| crystal | system | theory | remark | phonon thermal conductivity at room temperature and a defect density of 1 × 10¹⁷ cm⁻³ [W/m-K] | κ_lat(300 K) at a defect concentration of 1×10¹⁸ cm⁻³ [W/m-K] | κ_L at room temperature with 1 × 10¹⁹ defects/cm³ [W/m-K] | lattice thermal conductivity (LTC) with 1 × 10^20 defects/cm^3 at room temperature [W/m-K] |
|---|---|---|---|---|---|---|---|
| 4H-CSi | substitutional Li on the Si site, neutral defects on silicon k sites in 4H, 3 unpaired spins each, orientationally averaged | HSE06 (partly with r2SCAN force constants) + T-matrix and Boltzmann transport | the same calculation in r2SCAN missed its lab check; leaves out scattering by the defect's spin or reorientation; the change in the bonds probably reaches beyond the atoms calculated; from a small supercell, whose images affect the defect strongly | 470 | 458 | 375 | 192 |